Calculated properties

## second activated complex formed as HF splits the silicon–oxygen bond of SiH(GeH3)2-OH (a cluster mimicking SiGe) in aqueous solution, 3 further explicit waters, etchant at 1 mol/L, associative path; at this point: Si-O breaks and 2 H transfers
B3LYP-D4/C-PCM results
Si–O_LG distance (LG: leaving group): 1.893 Å
abs(ν_imag): 354 cm^-1

## Sc:HfO2 in the non-polar Pbcn phase, with Sc on 6.25% of cation sites and compensating V_O on 1.56% of O sites, in-plane cell vectors of the polar phase's (001) plane scaled by 0% biaxial strain, own orientation of lowest energy, one special quasi-random Hf30Sc2O63 cell
r2SCAN meta-GGA results
remark: not checked against measurements
calculated band gap Eg (counting any defect levels): 4.23 eV

## the aqueous oxidation of the In-P bond of In(OH)2(H2O)-PH2 (a cluster model of InP) by Br2, 3 further explicit waters, etchant at 1 mol/L, multistep oxidation
r2SCAN-D4/SMD//B3LYP-D4 results
remark: this method missed its lab check; no saddle was found, so a constrained structure stands in for it; in ωB97M-V/SMD it lies below a neighboring minimum, so is no barrier from that side; includes the metal's uptake of water; the metal may hold too few waters
ΔG(separated reactants → transition state 2) for forming the P–Br bond at 25 °C: -170.3 kJ/mol

## the aqueous equilibrium [Hf(OH)4(H2O)2] + C4H4O4 + H2O ⇌ [Hf(C4H2O4)(OH)2(H2O)5], ligand, in any protonation state: maleate
ωB97M-V/SMD//B3LYP-D4 with 12 explicit outer waters results
remark: not checked against measurements, and ωB97M-V/SMD's mean absolute error on binding constants is 2.5 log units
decadic logarithm of Keq at 25 °C: 9.8
ΔrG° at 25 °C: -56.0 kJ/mol

## gaseous S(OH), name: hydroxosulfur
binary-encounter-Bethe (BEB) theory on G0W0 levels//ωB97X-D3(BJ) results
remark: not checked against measurements
electron energy at the peak of the ionisation cross section: 74 eV

## gaseous In(CH2SiMe3)Cl2, name: dichloro(trimethylsilylmethyl)indium
G0W0@ωB97X-D3(BJ)//ωB97X-D3(BJ) results
remark: not checked against measurements
binding energy of the occupied level numbered 2 from the HOMO, degenerate sets counted once: 11.2 eV
binding energy of the occupied level numbered 3 from the HOMO, degenerate sets counted once: 11.3 eV
binding energy of the occupied level numbered 4 from the HOMO, degenerate sets counted once: 11.6 eV
binding energy of the occupied level numbered 5 from the HOMO, degenerate sets counted once: 12.1 eV
binding energy of the occupied level numbered 6 from the HOMO, degenerate sets counted once: 12.3 eV
binding energy of the occupied level numbered 7 from the HOMO, degenerate sets counted once: 14.0 eV

## reaction Ru(cymene)(chd)* → Ru(cymene)* + chd* on Ru(0001) precovered with 5.7 NH per nm², 1.59 nm² cell, chd: 1,3-cyclohexadiene, cymene: p-cymene
rev-vdW-DF2 results
remark: this method missed its lab check on clean surfaces' barriers; the barrier may be too high, as the path starts above the reactants' lowest state; the clean surface's value is doubtful; it binds differently on the clean surface
change in apparent activation energy relative to the clean surface, both measured from the gas phase: 2.01 eV

## amorphous oxide of Ga and Zn in the atomic ratio 1:2, O atom (bonded to 1 Ga and 2 Zn; 2.85 Å from the defect) at an O vacancy holding one H (charge -1; as H on metal; the missing O was bonded to 1 Ga and 3 Zn; nearest metals Ga at 1.8 Å, Zn at 2.1 Å, Zn at 2.2 Å, Zn at 2.8 Å and Zn at 3.2 Å)
r2SCAN meta-GGA results
remark: not checked against measurements; a learned potential made the glass; metals trap two of the electrons, and in HSE06 such forms are almost never as stable as charge +1; without the cell's charged background, about 0.2 eV higher per unit of positive charge; with the core hole its sign may differ
initial-state oxygen 1s core-electron binding energy minus its mean value in the film without defects: -0.13 eV
O 1s binding energy shift without final-state effects, relative to the same atom in the absence of the defect: 0.20 eV

## clean InAs(110), reaction SbH3(g) → SbH2* + H* (dissociative adsorption; SbH2 goes to the In atom and H to the As atom) at two bonded surface atoms (bare In and bare As), 1.57 nm² cell
r2SCAN+rVV10 results
d_Sb-In (new bond, final state): 2.82 Å
d_H-As (new bond, final state): 1.52 Å

## reaction Co(Me-amd)2(g) + 2 SiH4(g) → CoSi2(s) + C2H4(g) + C2H2(g) + 4 HCN(g) + 8 H2(g), Me-amd: N,N'-dimethylacetamidinate
RPBE//rev-vdW-DF2 results
remark: this method missed its lab check, putting depositions too far uphill
ΔEel for the reaction: 6.26 eV
ΔG at 200 °C with each gas at 1 bar: -2.05 eV
ΔG at 300 °C with each gas at 1 bar: -3.48 eV
ΔG at 400 °C with each gas at 1 bar: -4.93 eV

## aqueous cleavage of the Si-O bond of Si(OH)2-O in the ring Si(OH)2O(SiH2O)3 (a cluster model of SiO2) by F⁻ with NH4⁺, 3 extra explicit H2O, [preassociated etchant] = 1 M, associative mechanism
ωB97M-V/SMD//B3LYP-D4 results
remark: this method missed its lab check
ΔGRC relative to isolated reactants (T = 25 °C): 15.8 kJ/mol
relative Gibbs energy of TS1 (Si-F formation, 25 °C, separated reactants taken as zero): 36.5 kJ/mol
Gibbs energy of the addition intermediate at 25 °C measured from the isolated reactants: 18.8 kJ/mol
Gibbs energy of the Si–O cleavage transition state (TS2) at 25 °C measured from the reactants at infinite separation: 59.5 kJ/mol
relative free energy of the product complex (PC) at 25 °C, with the sum of the isolated reactants set to zero: 27.3 kJ/mol

## CoSi in P213, interstitial Cl, most stable site, Cl next to 2 Co and 2 Si, host Si displaced off the lattice sites, Cl taken from HCl with release of H2
r2SCAN meta-GGA results
remark: not checked against measurements; the small cell strains the interstitial, raising its energy
solution energy E_sol excluding zero-point energy: 9.86 eV
E_sol (with ZPE): 9.89 eV

## bare ZrN(100), ordered monolayer of the amine C6H7N (R-NH2 → RNH2*, R = phenyl), 3.82 molecules per nm², 2 per cell
optB88-vdW on rev-vdW-DF2 geometries results
remark: not checked against measurements; noisy by about 0.05 eV
bare-substrate work function: 2.71 eV

## aqueous deprotonation with ligand loss [Fe(C4H5O6)(H2O)4]⁺ → [Fe(C4H4O6)(H2O)3] + H2O + H⁺, ligand, in any protonation state: L-tartrate
r2SCAN-D4/SMD//B3LYP-D4 with 12 explicit outer waters results
remark: the same calculation in ωB97M-V/SMD missed its lab check; the method's mean absolute error on like measurements is 2.6 log units
acid dissociation constant (pKa) at 25 °C: -0.1

## H:Si(100)-2×1 with both atoms of every dimer singly terminated, reaction Si-H* + BEt3 → Si-BEt2* + C2H6 (ligand exchange on a hydrogen-ended surface), cell area 1.18 nm²
HSE06-D3(BJ)//r2SCAN+rVV10 with a ωB97M-V cluster correction results
remark: not checked against measurements
adsorption energy prior to reaction (negative values indicate binding): -0.55 eV
reaction energy after byproduct desorption, relative to the separated reactants: -0.27 eV
energy of the adsorbed products relative to the separated reactants, prior to desorption: -0.48 eV
energy of desorption of the volatile reaction product: 0.21 eV

## HF-induced Si–C bond scission in Si(OH)3–CH3 (low-k OSG cluster model) in water, 6 added explicit waters, c(etchant) = 1 mol/L, along the associative path
ωB97M-V/C-PCM//B3LYP-D4 results
remark: this method missed its lab check; the change with temperature is unreliable
log₁₀(k_TST/s⁻¹) per bond (80 °C, [etchant] = 1 M): -14.5

## gas-phase dissociative electron attachment e⁻ + MnCp(C2Me2)(CO) → MnCp(C2Me2)⁻ + CO, C2Me2: 2-butyne
B2GP-PLYP-D3(BJ)//ωB97X-D3(BJ) results
remark: not checked against measurements; a ground state's spin is unsure; spin-contaminated; an electronic state is unsure
thermochemical threshold at 0 K: 0.85 eV

## IrSi in Pnma, potassium dopant on an iridium site
RPBE on r2SCAN geometries results
remark: not checked against measurements
defect formation energy of dissolved K, chemical potentials fixed by bulk K and bulk Ir: 5.47 eV

## bare (110) face of W, one impact of a neutral 50 eV Ar atom, θ = 0° from the surface normal, impact parameters b1 = 1.57 Å and b2 = 1.69 Å (both top-layer W), T_slab = 0 K, depth = 0 at the topmost host atom, negative above
r2SCAN molecular dynamics results
remark: one trajectory, not a mean
projectile's kinetic energy 108.4 fs into the simulation: 13.45 eV

## reaction Mo(PhEt)2(g) → Mo(s) + PhEt(g) + cyclo[C(CHCH2)CHCHCHCHCH](g) + H2(g), PhEt: ethylbenzene
rev-vdW-DF2 results
remark: this method missed its lab check, putting depositions too far uphill
ΔEel for the reaction: 0.06 eV
ΔG at 200 °C with each gas at 1 bar: -1.78 eV
ΔG at 300 °C with each gas at 1 bar: -2.12 eV
ΔG at 400 °C with each gas at 1 bar: -2.45 eV

## monoclinic HfO2 in P21/c, lanthanum dopant on a hafnium site neighboring a scandium dopant on a hafnium site, charge -1, spin 1/2, about C1 symmetry, nucleus: Sc with 7 O at 2.03 to 2.63 Å, part of the defect, 2.04 Å from the atom with the most spin
HSE06 hybrid DFT results
remark: not checked against measurements; this charge is never the stable one
e²qQ/h of ⁴⁵Sc: 13.3 MHz
EFG asymmetry (Vxx − Vyy)/Vzz: 0.69

## MgO in Fm-3m, nitrogen dopant on an oxygen site neighboring a sodium dopant on a magnesium site, charge +1, spin 1/2, about Cs symmetry, nucleus: Mg with 5 O at 1.93 to 2.15 Å and 1 N at 1.97 Å, 1.97 Å from the atom with the most spin
r2SCAN on HSE06 geometries results
remark: this charge is never the stable one
²⁵Mg quadrupolar coupling constant CQ: 11.2 MHz
Voronoi spin population of the atom: -0.004 electrons

## polar orthorhombic Hf0.25Zr0.75O2 (space group 29) with cation-site Mg at 6.25% and compensating O vacancies on 3.12% of the O sublattice, fully relaxed, single Zr23Hf7Mg2O62 SQS
r2SCAN meta-GGA results
remark: not checked against measurements
calculated band gap Eg (counting any defect levels): 4.20 eV

## gas-phase ion-pair formation e⁻ + Se(NH2)(OtBu) → Se(OtBu)⁺ + NH2⁻ + e⁻
ωB97M-V//ωB97X-D3(BJ) results
remark: not checked against measurements
thermochemical threshold at 0 K: 10.09 eV

## (100) slab of the tetragonal P42/nmc polymorph of Hf0.5Zr0.5O2 between short-circuited Ru(0001) capacitor plates, 8 cation planes thick, ordered alloy, clamped to the polar phase's lattice, pseudocubic indices, fourfold axis in the plane along the polar phase's long axis, hcp Ru strained to fit the film, abrupt single-domain model
RPBE on r2SCAN+rVV10 geometries results
remark: the same calculation in HSE06 missed its lab check; the electrode is strained by up to 5.9%
conduction band offset from the electrode Fermi level, mean of both interfaces: 1.66 eV
ΦBp (mean of top and bottom interfaces): 2.70 eV

## amorphous InGaZnO4 generated with a cooling rate of 3 K/ps, O atom (of a hydroxyl; neighbours Ga at 1.84 Å (which has 4 O), Zn at 2.02 Å (5 O); H at 0.983 Å; 0.98 Å from the defect) at interstitial H (charge +1; as a hydroxyl; nearest metals Ga at 2.4 Å, Zn at 2.5 Å, In at 2.9 Å, Zn at 3.0 Å and Ga at 3.3 Å)
r2SCAN with half a core hole results
remark: such values missed their lab check; a learned potential made the glass
ΔE_onset (O K-edge XAS, relative to the same atom without the defect): 2.40 eV
O K-edge XAS centroid shift vs. the same atom in the defect-free structure: 1.68 eV

## diffusion of the interstitial H along the Σ3 (112)[1-10] symmetric tilt grain boundary in CsCl-type RuAl
RPBE results
remark: not checked against measurements
ΔEm ([1-10]): 0.48 eV
ΔEm ([11-1]): 0.52 eV
minimum migration barrier over directions, relative to the bulk value: 0.29 eV
migration barrier in the easiest direction minus the bulk's, plus the segregation energy: -0.01 eV

## rock-salt PbSe, interstitial boron
r2SCAN+rVV10 results
boron Bader net charge at a total defect charge of +3: 0.66 e
boron Bader net charge at a total defect charge of +1: 0.52 e

## 2H-AlN, nickel dopant on an aluminum site, charge 0, spin 3/2, about C3v symmetry, nucleus: N with 3 Al at 1.88 Å and 1 Ni at 1.95 Å, 1.95 Å from the atom with the most spin, mean of 4 alike
HSE06 hybrid DFT results
¹⁴N Fermi contact hyperfine constant: 8.25 MHz
nitrogen-14 anisotropic hyperfine parameter (A∥ − a)/2: 2.58 MHz
e²Qq/h (¹⁴N): 1.19 MHz
EFG asymmetry (Vxx − Vyy)/Vzz: 0.02
Voronoi spin population of the atom: 0.212 electrons
PAW-sphere s spin population of the atom: 0.011 electrons

## ZnO in P63mc, wurtzite structure, in biaxial tension in (11-20), equal strains in the plane, free along its normal
r2SCAN meta-GGA results
remark: on a k-mesh that may miss the band edges
calculated band gap at 14.5% biaxial strain: 0.30 eV
calculated band gap at 15% biaxial strain: 0.44 eV
calculated band gap at 16% biaxial strain: 0.37 eV

## (101) face of α-cristobalite (SiO2) bearing 4.9 single silanols (≡Si–OH) per square nanometre, reaction O-SiH3* + iPrOH → O-SiH2(OiPr)* + H2 (co-reactant's ligand exchange; following O-H* + SiH3(NiPr2) → O-SiH3* + HNiPr2; the grafted Si is bonded to one O of the surface), cell area 1.63 nm²
HSE06-D3(BJ)//r2SCAN+rVV10 with a ωB97M-V cluster correction results
remark: r2SCAN+rVV10 missed its lab check on barriers; a higher saddle may lie on the way
activation energy from the adsorbed state: 1.59 eV
energy of the activated complex with the isolated reactants taken as zero: 0.71 eV
backward activation energy from the adsorbed product complex: 2.16 eV

## the aqueous cleavage of the Si-O bond of SiH(GeH3)2-OH (a cluster model of SiGe) by water (helped by H3PO4), 3 further explicit waters, etchant at 1 mol/L, associative path
r2SCAN-D4/SMD//B3LYP-D4 results
remark: this method missed its lab check
ΔG‡(25 °C, largest rise from reactants or any earlier minimum): 70.0 kJ/mol
log₁₀(k_TST/s⁻¹) per bond (25 °C, [etchant] = 1 M): 0.5